Simulation summary

c-Si, S-Cl pair ($\mathrm{S_{Si}}$–$\mathrm{Cl_{i}}$), charge 0, Cs symmetry, atom: the defect's S, with 2 Si as neighbours; RPBE at r2SCAN's lattice; highest single-atom vibrational wavenumber in a 64-site cell with one k-point and all other atoms frozen 361 cm-1
adsorbate-free m-ZrO$_{2}$(001), etch step Br2(g) → Br (on 1 O) + Br (on 2 Zr), with the surface's O-Zr and Zr-O formed, and O-Zr and Zr-O parted (Br2 breaking its Br-Br bond), 1.07 nm² surface cell; ωB97M-V//r2SCAN+rVV10 (remark: not checked against measurements; a higher saddle may lie on the way; the saddle covers only a later part of the step; the saddle covers only part of the step; the saddle may be that of another motion; the surface is metastable, as it has a lower form); reverse barrier 0.25 eV
α-quartz SiO$_{2}$(0001) carrying 9.7 F/nm², where 4.2 O/nm² were each replaced by 2 F, reaction O(surface) + 2 HF(g) → 2 F(surface) + H2O(g), 1.44 nm² surface cell; rev-vdW-DF2//r2SCAN+rVV10 (remark: not checked against measurements); integral reaction energy at this coverage, averaged from zero coverage -0.73 eV; ΔE$_{r}$ averaged over the coverage interval starting at 2.8 nm⁻² and ending at this coverage -0.78 eV
Sn (space group No. 141), white-tin-type structure, (010)[100] shear, other stresses relaxed; PBEsol (remark: the same calculation in r2SCAN missed its lab check; the structure may change to another form before the highest stress); ideal shear strength (ISS) taken as the first peak in true stress 2.00 GPa
AuAl2 (space group Fm-3m), Ru migration by the vacancy mechanism, on Al's site, paired with a vacancy of Al; r2SCAN; ruthenium Bader net charge in the minimum-energy state -1.46 e; magnetic moment of the ruthenium atom in the minimum-energy configuration 0 μB; relaxation volume in the lowest-energy state -6.1 Å3; nearest ruthenium-aluminum separation in the lowest-energy state 2.57 angstrom; nearest ruthenium-gold separation in the lowest-energy state 2.98 angstrom
a-In–Ga–Zn–O with cation ratio In:Ga:Zn = 1:3:6, O atom (neighbours Ga at 1.83 Å (which has 4 O), Zn at 2.03 Å (4 O), In at 2.10 Å (6 O)), quenched structure 7, no defects, broadening of 1 eV, energy axis shifted so the ZnO peak matches experiment; LAK with a full core hole on r2SCAN geometries (remark: such values missed their lab check; a learned potential made the glass); leading-edge position of the O K-edge XAS at σ$_{abs}$ = 0.25 Mb 532.13 eV; O K-edge absorption centroid position in the 528–548 eV window 538.30 eV; oxygen K-edge absorption peak energy (1st of 3 peaks) 534.5 eV; absorption peak position E$_{peak}$ at the O K edge (peak 2 of 3) 537.7 eV; energy of the 3rd of 3 peaks in the O K-edge XAS spectrum 545.5 eV
HfO2 (space group Pca21), C on O's site, on the O site with 3 Hf neighbours at a mean 2.10 Å, net spin 0 μB at charge 0 and 1 μB at charge -1, in a metastable form at charge -1; r2SCAN (remark: a lower electronic state was found; one vibration describes it poorly; such values missed their lab check); Huang–Rhys factor for lattice relaxation after the charge-state change -1 → 0, evaluated in charge state 0 23; effective mode energy in charge state 0, one-dimensional 0/-1 configuration coordinate 42 meV; effective mode energy in charge state -1, one-dimensional 0/-1 configuration coordinate 33 meV; photoluminescence linewidth at 0 K for recombination of a valence-band hole with the defect in charge state -1 0.39 eV
gas-phase dissociative ionization e⁻ + Ti(OMe)4(NHMe2) → Ti(OMe)3(NHMe2)⁺ + OCH3 + 2 e⁻; PBE0-D3(BJ)//ωB97X-D3(BJ) (remark: not checked against measurements); thermodynamic energy threshold E$_{thr}$ at 0 K 8.43 eV
Si–N bond cleavage in SiF$_{3}$-NHCH$_{3}$ (a cluster model of SiCN) by HF$_{2}$⁻ in aqueous solution, associative attack at 1 molar etchant, with 3 more water molecules included explicitly; ωB97M-V/SMD//B3LYP-D4 (remark: this method missed its lab check; ωB97M-V's Si-N barriers are far below those from measured etch rates); gas-phase ΔE$_{el}$ part of the activation Gibbs energy at 25 °C 2.5 kJ/mol; continuum solvation contribution to ΔG‡ at 25 °C 71.6 kJ/mol; ΔZPE‡ at 25 °C -9.4 kJ/mol; thermal correction to ΔH‡ at 25 °C (ZPE not included) 2.0 kJ/mol; −TΔ‡S (25 °C) -7.0 kJ/mol
MgSiO$_{3}$ in non-crystalline form, reaction Si-O + HBr → Si-Br + H-O of one molecule with one Si-O bond, in the product, for one typical 1.73 Å Si–O bond, with the attacked Si bonded to 4 O and the leaving O to 2 Si and 1 Mg at 120° and 132° to the bond; r2SCAN+rVV10 (remark: a learned potential made the glass; other bonds change too; the molecule falls apart with no barrier); partial charge of the attacked silicon from Bader analysis 3.12 e; q$_{Bader}$(leaving O) -1.52 e; QTAIM charge of the molecule's Br atom -0.75 e; QTAIM charge of the transferred H atom 0.67 e
N dangling bond backed by two Al and one Ga, with the N replaced by S, near the SiO$_{2}$/polar Al$_{0.25}$Ga$_{0.75}$N interfaces, 1.0 Å inside Al$_{0.25}$Ga$_{0.75}$N from interface 2, SiO$_{2}$/Al$_{0.25}$Ga$_{0.75}$N on the (000-1) N face; HSE06 (remark: one site in one model; not checked against measurements); passivation reaction energy (negative if exothermic) exchanging atoms with orthorhombic S8 and N2 molecules (Fermi level at mid-gap of Al0.25Ga0.75N) -1.10 eV
CuAu-I ordered In$_{0.5}$Ga$_{0.5}$As (space group No. 115), Be replacing Ga, In and Ga in alternate (001) planes (the real alloy is mostly random), charge -1, atom: In with 4 As at 2.61 to 2.64 Å, 4.1 Å from the defect; r2SCAN; QTAIM atomic charge of In in the ground state 0.70 e; change in In Bader charge relative to the perfect crystal -0.01 e
Ta (space group Im-3m), randomly placed Ge atoms on Ta sites, 3.0 per 100 lattice sites; LDA on PBEsol geometries; DOS at E$_{F}$ 1.2 states/(eV atom)
an extra P atom in amorphous NbN, relaxed from the largest voids, mean over sites; r2SCAN (remark: a learned potential made the glass); QTAIM charge of P at the saddle point of the hop with the smallest migration barrier -0.44 e; atoms-in-molecules (AIM) volume of P at the saddle of the easiest diffusion jump 17.5 Å3; P magnetic moment at the saddle point of the easiest hop 0 μB; P nearest-neighbor distance in the transition state of the easiest hop 2.15 angstrom
bare Mo(110) surface, band of the umbrella of CH3 bonded to two Mo and Pt (mixed with the umbrella of CH3 bonded to Pt; 2 modes per cell) at the reacting site after the step Pt(MeCp)Me3 → Pt(MeCp)Me2* + Me*, cell area 1.1 nm²; PBEsol (remark: such values missed their lab check in r2SCAN+rVV10; other bonds also changed, which the equation doesn't show; the product may have lower forms); intensity-weighted harmonic frequency ΣI_iω_i/ΣI_i 1130 cm-1
a-In–Ga–Zn–O with cation ratio In:Ga:Zn = 3:2:1, O atom (bonded to 2 In and 1 Ga; 3.54 Å from the defect) at interstitial H (charge +1; as a hydroxyl; nearest metals Ga at 2.5 Å, In at 2.6 Å, In at 2.8 Å, In at 3.1 Å and In at 3.3 Å); HSE06 on r2SCAN geometries (remark: such values missed their lab check; a learned potential made the glass); C_Q (e²qQ/h) of ¹⁷O 4.69 MHz
the reaction CH3CHCH3* → CH3CCH3* + H* on Ni/Si-terminated NiSi(010) (axes b < a < c); rev-vdW-DF2 (remark: this method missed its lab check); intrinsic activation energy of the surface step, from the adsorbed reactant 1.15 eV
H$_{3}$O⁺-assisted hydrolysis of Al(OH)$_{2}$(H$_{2}$O)–NH$_{2}$ (a cluster mimicking AlN) at the Al–N bond in water, explicit solvation by 3 extra waters, 1 molar etchant, hydrolytic mechanism; LC-ωPBE-D3(BJ)/SMD//B3LYP-D4 (remark: this method missed its lab check; the change with temperature is unreliable; the metal has fewer neighbors than in many solids, so may react far more easily than its film; the metal may hold too few waters; ωB97M-V's barriers on metals are below measured ones); log10 of the Eyring rate constant per bond (s⁻¹) at 80 °C and 1 M etchant 5.6; log10 of the Eyring rate constant per bond (s⁻¹) at 160 °C and 1 M etchant 5.1
pristine Rh(111), intact adsorbed WOCl4, 1.01 nm⁻² coverage; r2SCAN on r2SCAN+rVV10 geometries (remark: partly dissociated, with a bond stretched by over 18%; at best metastable, as a reacted form is lower); surface work function in the presence of the adsorbate 5.48 eV
Pt substituting for Ru in amorphous Ru$_{70}$Ta$_{30}$, averaged over sites; RPBE on r2SCAN geometries (remark: not checked against measurements; a learned potential made the glass); E$_{f}$ of the substitutional defect relative to bulk Pt and bulk Ru -0.41 eV
rutile GeO2 (space group P42/mnm), Ba on Ge's site; r2SCAN (remark: this charge state isn't settled); Bader charge of the Ba atom in charge state +1 1.88 e
zinc-blende ZnS (space group F-43m), vacancy of S next to a vacancy of Zn, in its lowest form at each charge; HSE06 (remark: not checked against measurements); Ω$_{rel}$ at q = 0 4.7 Å3; slope of the defect formation energy versus biaxial strain in the (001) plane (tensile positive) for charge state 0 -18 meV/%; strain sensitivity of the defect formation energy under [110] uniaxial tensile stress, signed minimum over orientations (q = 0) -18 meV/%; strain sensitivity of the defect formation energy under [110] uniaxial tensile stress, signed maximum over orientations (q = 0) -1 meV/%
amorphous GaZnO_x (Ga/Zn = 1/5), O vacancy holding one H (charge 0; as H on metal; the missing O was bonded to 4 Zn; nearest metals Zn at 1.8 Å, Zn at 1.8 Å, Zn at 2.2 Å, Zn at 2.7 Å and Zn at 3.3 Å); HSE06 (remark: not checked against measurements; a learned potential made the glass; it may ionize in a larger cell); relative energy referenced to the average of the two adjacent charge states (if positive, not stable at any Fermi level) 1.24 eV
parallel bilayer of H-WTe2 on GaS in AbbA CaC stacking, stacking listed bottom to top, anions in uppercase, layers strained to a common in-plane lattice constant; HSE06 on r2SCAN+rVV10 geometries (remark: not checked against measurements); K-point valence band edge referenced to the upper vacuum level -5.025 eV; proportion of the valence-band-edge state localised in layer 1 from the bottom 0.00 %; proportion of the valence-band-edge state localised in layer 2 from the bottom 100 %; conduction band minimum at K relative to the top vacuum level -3.612 eV; share of the CBM partial charge density in layer 1 from the bottom 0.00 %; share of the CBM partial charge density in layer 2 from the bottom 100 %
Ru(acac)2(CO)2 adsorbed on Al-terminated RuAl(100), acac: acetylacetonate; detailed balance with unit sticking on r2SCAN+rVV10//rev-vdW-DF2 (remark: the same calculation in rev-vdW-DF2 missed its lab check on binding energies); log10(k$_{d}$/s⁻¹) for desorption at 200 °C -27.0; log10(k$_{d}$/s⁻¹) for desorption at 300 °C -18.7; log10(k$_{d}$/s⁻¹) for desorption at 400 °C -12.9
porous carbon-doped oxide (SiCOH) with a methyl-to-silicon ratio of 2:3 (Si$_{27}$C$_{18}$O$_{45}$H$_{54}$ supercell), reaction Si-O + H2S → Si-SH + H-O of one molecule with one Si-O bond, in the reaction product, for a 1.63 Å bond chosen as representative, where the Si under attack was bound to 3 O and 1 C and the departing O to 2 Si at 143° to the bond; r2SCAN+rVV10 (remark: the glass is a bond-switching model); distance of the departing oxygen atom from the attacked silicon atom 3.63 angstrom; interatomic distance from the attacked Si center to the S of the reacting molecule 2.13 angstrom; distance between the attacking molecule's sulfur and the transferring hydrogen 2.99 angstrom; distance between the leaving O and the transferred H 0.97 angstrom
H$_{2}$O* → OH* + H* step on the (10-15) facet of Ru precovered with 1.2 DMBD per nm², 1.69 nm² cell, dmbd: 2,3-dimethylbutadiene; harmonic transition-state theory on optB88-vdW//rev-vdW-DF2 (remark: the same calculation in rev-vdW-DF2 missed its lab check on clean surfaces' barriers); log10 of the forward rate coefficient in s⁻¹ at 200 °C 9.0; log10 of the forward rate coefficient in s⁻¹ at 300 °C 9.6; log10 of the forward rate coefficient in s⁻¹ at 400 °C 10.1; lg(k$_{rev}$/s⁻¹) at 300 °C, site-normalised, unit coverages 0.7
system of one F atom and an unsupported graphene layer with one vacant C site; r2SCAN+rVV10 (remark: r2SCAN+rVV10 missed the one such barrier measured); saddle-point energy for passage through the sheet, relative to the pristine-sheet adatom -0.18 eV
h-BN (space group No. 194), C-H pair ($\mathrm{C_{B}}$–$\mathrm{H_{i}}$), at the measured lattice, charge +1, spin 1/2, about C3v symmetry, nucleus: C with 1 H at 1.20 Å and 3 N at 1.43 Å, part of the defect, 1.2 Å from the atom with the most spin; PBEsol on HSE06 geometries (remark: this charge is never the stable one); isotropic ¹³C hyperfine coupling constant 3.65 MHz; b(¹³C) (where A∥ = a + 2b) 12.7 MHz; spin-up minus spin-down electron count in the atom's Voronoi cell 0.048 electrons
rutile-structured SnO$_{2}$(110) after surface fluorination to 9.3 F/nm², reaction Sn* + 4 F* + Hacnac(g) → Sn vacancy + SnF3(acnac)(g) + HF(g) (acnac = 4-iminopent-2-en-2-olate) at a top Sn atom (originally bonded to 5 O and 1 F), 1.29 nm² surface cell; rev-vdW-DF2//r2SCAN+rVV10 (remark: r2SCAN+rVV10 missed its lab check on which materials etch; sensitive to the slab's thickness); energy of the overall reaction per atom removed 4.13 eV
monolayer MoS$_{2}$ with 1.4 H per nm² adsorbed, reaction H(g) → H(surface), 1.40 nm² surface cell; r2SCAN+rVV10 (remark: not checked against measurements); integral reaction energy at this coverage, averaged from zero coverage -1.04 eV
zinc-blende InP (space group F-43m), O on P's site next to Si on In's site, charge 0, atom: Si with 1 O at 1.62 Å and 3 P at 2.28 to 2.37 Å, part of the defect; r2SCAN; QTAIM atomic charge of Si in the ground state 2.30 e